Calculations on BaSrSn2F12 (space group R-3m) with vdW-DF3-opt2 (remark: doubtful: it includes the strain energy of another functional's geometry) yield an enthalpy of formation of -3.16 eV/atom.
Calculations on Sr5Ca3Ni4 (space group P1) with PET-OMat-S (machine-learned potential) yield an enthalpy of formation of -0.07 eV/atom.
With DFT-PBEsol, we obtain for Pb2SeTe (space group Pmmn) an enthalpy of formation of -0.44 eV/atom.
With DFT (LDA), we obtain for Co5Ga4Al (space group P4/mmm) (remark: doubtful: it includes the strain energy of another functional's geometry) an enthalpy of formation of -0.40 eV/atom.